First-principles data

compound  case  functional  remark  ¹⁷O quadrupole coupling constant (C_Q) [MHz]  asymmetry parameter of the nuclear quadrupole interaction
amorphous InGaZnO4 (cooled at 270 K/ps)  O atom (bonded to 3 In and 1 Ga at 1.89 to 2.27 Å), defect-free, quenched sample 5  DFT (r2SCAN)  such values missed their lab check; a learned potential made the glass; the sign means little, as η is near 1  2.00  0.99